GGA-PBEsol predicts that Mn3Ni3AsP2 in P-6 (+1.2% biaxial strain in the (0001) plane) has a net magnetic moment μ of 0.77 Bohr magnetons per atom. GGA-PBEsol gives SrMnSb2 in I-4m2 (at 8 GPa) a net magnetic moment μ of 0.00 Bohr magnetons per atom.